Formula  Space group  Method  Density [g/cm³]  Mean distance to the nearest neighbour [Å]  Lattice constant a [Å]  Lattice constant c [Å]  Mean distance from the Ti site to its 6 nearest neighbours [Å]
Ti5MoN6  P-62m  r2SCAN  5.952  2.146  4.981  5.445  2.147